DFT results

| formula | symmetry | functional | absorption of a small sphere in water (400 to 700 nm) [μm²/μm³] | absorption of a small sphere in water (700 to 1350 nm) [μm²/μm³] |
|---|---|---|---|---|
| orthorhombic BaSrInGa | Amm2, No. 38 | r²SCAN | 27 | 7.5 |